Simulation summary

| Compound | Symmetry | Theory | Result |
|---|---|---|---|
| FeWV$_2$ | P4/mmm, tetragonal | r²SCAN | vanadium electric field gradient (V$_{zz}$) 0.79 ×10²¹ V/m²; EFG asymmetry parameter η at the V site 0.00; V quadrupolar coupling magnitude 0.999 MHz; maximum vanadium nuclear quadrupole resonance (NQR) frequency 0.214 MHz; tungsten electric field gradient (V$_{zz}$) 12.6 ×10²¹ V/m²; EFG asymmetry parameter η at the W site 0.00 |
| Pb$_2$CuAs$_2$O$_8$ | C2/m, monoclinic | r²SCAN | conduction-band density-of-states effective mass 7.3 m₀; N$_C$ (300 K) 5e+20 cm^-3; gap to the next-higher conduction band in the same spin channel 1.77 eV; m$_h$ 6.3 m₀; m$_{dh}$* 7.7 m₀; effective valence band density of states (300 K) 5.4e+20 cm^-3 |